Simulation summary

| crystal | case | theory | closest palladium–phosphorus distance, charge state -2 [angstrom] | Pd dopant offset from the lattice site at q = -2 [angstrom] | closest palladium–phosphorus distance, charge state -3 [angstrom] | Pd dopant offset from the lattice site at q = -3 [angstrom] |
|---|---|---|---|---|---|---|
| cubic GaP | Pd replacing Ga | DD-RSH-CAM | 2.31 | 0.05 | 2.27 | 0.03 |